Calculated properties

[DFT-HSE06] wurtzite GaN (space group P63mc), Mn on Ga's site next to interstitial N, in its lowest form at each charge (remark: not checked against measurements): change in formation energy at a hydrostatic volume change of -1.5% (charge +1, Fermi level at the valence band top) = 200 meV, change in formation energy at a hydrostatic volume change of +1.5% (charge +1, Fermi level at the valence band top) = -194 meV, change in formation energy at -2% biaxial strain in the (001) plane (charge +1, Fermi level at the valence band top) = 596 meV, change in formation energy at +2% biaxial strain in the (001) plane (charge +1, Fermi level at the valence band top) = -475 meV, change in formation energy at -1% strain under uniaxial stress along [100] in the most favourable orientation (charge +1, Fermi level at the valence band top) = 105 meV, change in formation energy at +1% strain under uniaxial stress along [100] in the most favourable orientation (charge +1, Fermi level at the valence band top) = -103 meV
[DFT-HSE06] monoclinic HfO2, W(Hf)–La(Hf) complex, most stable geometry for each charge state (remark: the supercell may bias an open shell's anisotropy; not checked against measurements): change in formation energy at a hydrostatic volume change of -1.5% (charge 0) = 162 meV, change in formation energy at a hydrostatic volume change of +1.5% (charge 0) = -182 meV, change in formation energy at +2% biaxial strain in the (001) plane (charge 0) = -349 meV, change in formation energy at -1% strain under uniaxial stress along [100] (charge 0) = 58 meV, change in formation energy at +1% strain under uniaxial stress along [100] (charge 0) = -66 meV
[DFT-HSE06] cubic Y2O3 (space group Ia-3), Ge on Y's site next to a vacancy of Y, in its lowest form at each charge (remark: not checked against measurements): change in formation energy at a hydrostatic volume change of -1.5% (charge -2, Fermi level at the valence band top) = 60 meV, change in formation energy at a hydrostatic volume change of +1.5% (charge -2, Fermi level at the valence band top) = -82 meV, change in formation energy at -2% biaxial strain in the (001) plane in the most favourable orientation (charge -2, Fermi level at the valence band top) = -172 meV, change in formation energy at +2% biaxial strain in the (001) plane in the most favourable orientation (charge -2, Fermi level at the valence band top) = -431 meV, change in formation energy at -1% strain under uniaxial stress along [110] in the most favourable orientation (charge -2, Fermi level at the valence band top) = -113 meV, change in formation energy at +1% strain under uniaxial stress along [110] in the most favourable orientation (charge -2, Fermi level at the valence band top) = -168 meV
[DFT-HSE06] Si, Se(Si)–Sb(Si) complex, most stable geometry for each charge state: change in formation energy at a hydrostatic volume change of -1.5% (charge 0) = 132 meV, change in formation energy at a hydrostatic volume change of +1.5% (charge 0) = -133 meV, change in formation energy at -2% biaxial strain in the (001) plane in the most favourable orientation (charge 0) = 146 meV, change in formation energy at -1% strain under uniaxial stress along [110] in the most favourable orientation (charge 0) = 13 meV, change in formation energy at +1% strain under uniaxial stress along [110] in the most favourable orientation (charge 0) = -86 meV
[DFT-HSE06] alpha-quartz SiO2, Zr(Si)–Zr(Si) complex, most stable geometry for each charge state (remark: the supercell may bias an open shell's anisotropy; depends on the cell's size; not checked against measurements): change in formation energy at a hydrostatic volume change of -1.5% (charge +1, Fermi level at the valence band top) = 62 meV, change in formation energy at a hydrostatic volume change of +1.5% (charge +1, Fermi level at the valence band top) = -51 meV, change in formation energy at -2% biaxial strain in the (001) plane (charge +1, Fermi level at the valence band top) = 177 meV, change in formation energy at +2% biaxial strain in the (001) plane (charge +1, Fermi level at the valence band top) = -130 meV, change in formation energy at -1% strain under uniaxial stress along [100] in the most favourable orientation (charge +1, Fermi level at the valence band top) = 4 meV, change in formation energy at +1% strain under uniaxial stress along [100] in the most favourable orientation (charge +1, Fermi level at the valence band top) = -57 meV
[DFT-HSE06] diamond (C), Mg(C)–Al(C) complex, most stable geometry for each charge state: change in formation energy at a hydrostatic volume change of -1.5% (charge +1, Fermi level at the valence band top) = 741 meV, change in formation energy at a hydrostatic volume change of +1.5% (charge +1, Fermi level at the valence band top) = -728 meV, change in formation energy at -2% biaxial strain in the (001) plane in the most favourable orientation (charge +1, Fermi level at the valence band top) = 1854 meV, change in formation energy at +2% biaxial strain in the (001) plane in the most favourable orientation (charge +1, Fermi level at the valence band top) = -1481 meV, change in formation energy at -1% strain under uniaxial stress along [110] in the most favourable orientation (charge +1, Fermi level at the valence band top) = 400 meV, change in formation energy at +1% strain under uniaxial stress along [110] in the most favourable orientation (charge +1, Fermi level at the valence band top) = -447 meV
[DFT-HSE06] HfSiO4 (space group I41/amd), B on Si's site next to N on O's site, in its lowest form at each charge (remark: the pair may not be bound; not checked against measurements): change in formation energy at a hydrostatic volume change of -1.5% (charge -2, Fermi level at the valence band top) = -48 meV, change in formation energy at a hydrostatic volume change of +1.5% (charge -2, Fermi level at the valence band top) = 31 meV, change in formation energy at -2% biaxial strain in the (001) plane (charge -2, Fermi level at the valence band top) = -112 meV, change in formation energy at +2% biaxial strain in the (001) plane (charge -2, Fermi level at the valence band top) = -4 meV, change in formation energy at -1% strain under uniaxial stress along [100] in the most favourable orientation (charge -2, Fermi level at the valence band top) = -24 meV, change in formation energy at +1% strain under uniaxial stress along [100] in the most favourable orientation (charge -2, Fermi level at the valence band top) = 2 meV
[DFT-HSE06] CuAu-type InGaAs2, Zn(Ga), chemically ordered alloy, most stable configuration at every charge state (remark: not checked against measurements): change in formation energy at a hydrostatic volume change of -1.5% (charge -1, Fermi level at the valence band top) = -4 meV, change in formation energy at a hydrostatic volume change of +1.5% (charge -1, Fermi level at the valence band top) = 3 meV, change in formation energy at -2% biaxial strain in the (001) plane (charge -1, Fermi level at the valence band top) = -69 meV, change in formation energy at +2% biaxial strain in the (001) plane (charge -1, Fermi level at the valence band top) = 14 meV, change in formation energy at -1% strain under uniaxial stress along [100] of the tetragonal cell (charge -1, Fermi level at the valence band top) = -54 meV, change in formation energy at +1% strain under uniaxial stress along [100] of the tetragonal cell (charge -1, Fermi level at the valence band top) = -22 meV
[DFT-PBEsol] rock-salt TaC (space group #225), Au(Ta) (remark: a doubtful electronic state; not checked against measurements): change in formation energy at a hydrostatic volume change of -1.5% = 121 meV, change in formation energy at a hydrostatic volume change of +1.5% = -122 meV, change in formation energy at -2% biaxial strain in the (001) plane = 178 meV, change in formation energy at -1% strain under uniaxial stress along [100] = 46 meV, change in formation energy at +1% strain under uniaxial stress along [100] = -72 meV
[DFT-HSE06] cubic BN, Mg(B)–C(B) complex, most stable geometry for each charge state (remark: not checked against measurements): change in formation energy at a hydrostatic volume change of -1.5% (charge 0) = 324 meV, change in formation energy at a hydrostatic volume change of +1.5% (charge 0) = -318 meV, change in formation energy at -2% biaxial strain in the (001) plane in the most favourable orientation (charge 0) = 628 meV, change in formation energy at +2% biaxial strain in the (001) plane in the most favourable orientation (charge 0) = -729 meV, change in formation energy at -1% strain under uniaxial stress along [110] in the most favourable orientation (charge 0) = 151 meV, change in formation energy at +1% strain under uniaxial stress along [110] in the most favourable orientation (charge 0) = -203 meV
[DFT-HSE06] α-Al2O3, N(O)–Cl(O) complex, most stable geometry for each charge state (remark: not checked against measurements): change in formation energy at a hydrostatic volume change of -1.5% (charge +2, Fermi level at the valence band top) = 350 meV, change in formation energy at a hydrostatic volume change of +1.5% (charge +2, Fermi level at the valence band top) = -346 meV, change in formation energy at -2% biaxial strain in the (001) plane (charge +2, Fermi level at the valence band top) = 920 meV, change in formation energy at +2% biaxial strain in the (001) plane (charge +2, Fermi level at the valence band top) = -492 meV, change in formation energy at -1% strain under uniaxial stress along [100] in the most favourable orientation (charge +2, Fermi level at the valence band top) = 129 meV, change in formation energy at +1% strain under uniaxial stress along [100] in the most favourable orientation (charge +2, Fermi level at the valence band top) = -112 meV
[DFT-HSE06] 4H-SiC, vanadium-for-Si substitution next to a Sc-for-Si substitution, most stable geometry for each charge state (remark: not checked against measurements): change in formation energy at a hydrostatic volume change of -1.5% (charge 0) = 248 meV, change in formation energy at a hydrostatic volume change of +1.5% (charge 0) = -243 meV, change in formation energy at -2% biaxial strain in the (001) plane (charge 0) = 712 meV, change in formation energy at +2% biaxial strain in the (001) plane (charge 0) = -756 meV, change in formation energy at -1% strain under uniaxial stress along [100] in the most favourable orientation (charge 0) = 127 meV, change in formation energy at +1% strain under uniaxial stress along [100] in the most favourable orientation (charge 0) = -159 meV
[DFT-HSE06] AlN, H(i)–Sc(Al) complex, most stable geometry for each charge state (remark: not checked against measurements): change in formation energy at a hydrostatic volume change of -1.5% (charge -1, Fermi level at the valence band top) = 214 meV, change in formation energy at a hydrostatic volume change of +1.5% (charge -1, Fermi level at the valence band top) = -210 meV, change in formation energy at -2% biaxial strain in the (001) plane (charge -1, Fermi level at the valence band top) = 568 meV, change in formation energy at +2% biaxial strain in the (001) plane (charge -1, Fermi level at the valence band top) = -609 meV, change in formation energy at -1% strain under uniaxial stress along [100] in the most favourable orientation (charge -1, Fermi level at the valence band top) = 90 meV, change in formation energy at +1% strain under uniaxial stress along [100] in the most favourable orientation (charge -1, Fermi level at the valence band top) = -118 meV
[DFT-HSE06] beta-Ga2O3 (space group #12), V(O)–Ca(Ga) complex, most stable geometry for each charge state (remark: not checked against measurements): change in formation energy at a hydrostatic volume change of -1.5% (charge -1, Fermi level at the valence band top) = 109 meV, change in formation energy at a hydrostatic volume change of +1.5% (charge -1, Fermi level at the valence band top) = -118 meV, change in formation energy at -2% biaxial strain in the (001) plane (charge -1, Fermi level at the valence band top) = 96 meV, change in formation energy at +2% biaxial strain in the (001) plane (charge -1, Fermi level at the valence band top) = -282 meV, change in formation energy at -1% strain under uniaxial stress along [100] (charge -1, Fermi level at the valence band top) = 49 meV, change in formation energy at +1% strain under uniaxial stress along [100] (charge -1, Fermi level at the valence band top) = -54 meV
[DFT-HSE06] Ge, Ag(Ge), most stable geometry for each charge state (remark: the spin is unsure): change in formation energy at a hydrostatic volume change of -1.5% (charge -1, Fermi level at the valence band top) = 37 meV, change in formation energy at a hydrostatic volume change of +1.5% (charge -1, Fermi level at the valence band top) = -39 meV, change in formation energy at -2% biaxial strain in the (001) plane in the most favourable orientation (charge -1, Fermi level at the valence band top) = -202 meV, change in formation energy at +2% biaxial strain in the (001) plane in the most favourable orientation (charge -1, Fermi level at the valence band top) = -498 meV, change in formation energy at -1% strain under uniaxial stress along [110] in the most favourable orientation (charge -1, Fermi level at the valence band top) = -107 meV, change in formation energy at +1% strain under uniaxial stress along [110] in the most favourable orientation (charge -1, Fermi level at the valence band top) = -123 meV
[DFT-HSE06] GaP, Hg(Ga), most stable geometry for each charge state (remark: not checked against measurements): change in formation energy at a hydrostatic volume change of -1.5% (charge -1, Fermi level at the valence band top) = 69 meV, change in formation energy at a hydrostatic volume change of +1.5% (charge -1, Fermi level at the valence band top) = -68 meV, change in formation energy at -2% biaxial strain in the (001) plane in the most favourable orientation (charge -1, Fermi level at the valence band top) = 18 meV, change in formation energy at +2% biaxial strain in the (001) plane in the most favourable orientation (charge -1, Fermi level at the valence band top) = -246 meV, change in formation energy at -1% strain under uniaxial stress along [110] in the most favourable orientation (charge -1, Fermi level at the valence band top) = -36 meV, change in formation energy at +1% strain under uniaxial stress along [110] in the most favourable orientation (charge -1, Fermi level at the valence band top) = -60 meV
[DFT-HSE06] HfZrO4 (space group Pc), F on O's site next to Y on Hf's site, an ordered alloy, in its lowest form at each charge (remark: not checked against measurements): change in formation energy at a hydrostatic volume change of -1.5% (charge 0) = 138 meV, change in formation energy at a hydrostatic volume change of +1.5% (charge 0) = -134 meV, change in formation energy at -2% biaxial strain in the (001) plane (charge 0) = 229 meV, change in formation energy at +2% biaxial strain in the (001) plane (charge 0) = -215 meV, change in formation energy at -1% strain under uniaxial stress along [100] (charge 0) = 38 meV, change in formation energy at +1% strain under uniaxial stress along [100] (charge 0) = -37 meV
[DFT-HSE06] monoclinic ZrO2, Y(Zr)–La(Zr) complex, most stable geometry for each charge state (remark: the pair may not be bound; not checked against measurements): change in formation energy at a hydrostatic volume change of -1.5% (charge -2, Fermi level at the valence band top) = 396 meV, change in formation energy at a hydrostatic volume change of +1.5% (charge -2, Fermi level at the valence band top) = -400 meV, change in formation energy at +2% biaxial strain in the (001) plane (charge -2, Fermi level at the valence band top) = -762 meV, change in formation energy at -1% strain under uniaxial stress along [100] (charge -2, Fermi level at the valence band top) = 175 meV, change in formation energy at +1% strain under uniaxial stress along [100] (charge -2, Fermi level at the valence band top) = -184 meV
[DFT-HSE06] bixbyite In2O3 (space group #206), Zn(In)–Mg(In) complex, most stable geometry for each charge state (remark: the pair may not be bound; not checked against measurements): change in formation energy at a hydrostatic volume change of -1.5% (charge -2, Fermi level at the valence band top) = -99 meV, change in formation energy at a hydrostatic volume change of +1.5% (charge -2, Fermi level at the valence band top) = 83 meV, change in formation energy at -2% biaxial strain in the (001) plane in the most favourable orientation (charge -2, Fermi level at the valence band top) = -223 meV, change in formation energy at +2% biaxial strain in the (001) plane in the most favourable orientation (charge -2, Fermi level at the valence band top) = 28 meV, change in formation energy at -1% strain under uniaxial stress along [110] in the most favourable orientation (charge -2, Fermi level at the valence band top) = -42 meV, change in formation energy at +1% strain under uniaxial stress along [110] in the most favourable orientation (charge -2, Fermi level at the valence band top) = 6 meV
[DFT-HSE06] GaAs, H(i)–Ga(As) complex, most stable geometry for each charge state (remark: the spin is unsure): change in formation energy at a hydrostatic volume change of -1.5% (charge +1, Fermi level at the valence band top) = 106 meV, change in formation energy at a hydrostatic volume change of +1.5% (charge +1, Fermi level at the valence band top) = -109 meV, change in formation energy at -2% biaxial strain in the (001) plane in the most favourable orientation (charge +1, Fermi level at the valence band top) = 175 meV, change in formation energy at +2% biaxial strain in the (001) plane in the most favourable orientation (charge +1, Fermi level at the valence band top) = -75 meV, change in formation energy at -1% strain under uniaxial stress along [110] in the most favourable orientation (charge +1, Fermi level at the valence band top) = 37 meV, change in formation energy at +1% strain under uniaxial stress along [110] in the most favourable orientation (charge +1, Fermi level at the valence band top) = -40 meV
[DFT-HSE06] zinc-blende CdTe (space group F-43m), F on Te's site next to a vacancy of Cd, in its lowest form at each charge (remark: not checked against measurements): change in formation energy at a hydrostatic volume change of -1.5% (charge -1, Fermi level at the valence band top) = -116 meV, change in formation energy at a hydrostatic volume change of +1.5% (charge -1, Fermi level at the valence band top) = 88 meV, change in formation energy at -2% biaxial strain in the (001) plane in the most favourable orientation (charge -1, Fermi level at the valence band top) = -237 meV, change in formation energy at +2% biaxial strain in the (001) plane in the most favourable orientation (charge -1, Fermi level at the valence band top) = -53 meV, change in formation energy at -1% strain under uniaxial stress along [110] in the most favourable orientation (charge -1, Fermi level at the valence band top) = -103 meV, change in formation energy at +1% strain under uniaxial stress along [110] in the most favourable orientation (charge -1, Fermi level at the valence band top) = -13 meV